Simulation summary

| crystal | space group | functional | remark | result |
|---|---|---|---|---|
| monoclinic magnesium zirconium titanium nitride (Mg₂ZrTiN₄) | No. 10 | HSE06 | - | theoretical band gap 1.59 eV |
| Cs2SnBr2Cl2I2 | Fmmm | PBEsol | doubtful | harmonic mean of the directional hole effective masses 0.862 m₀ |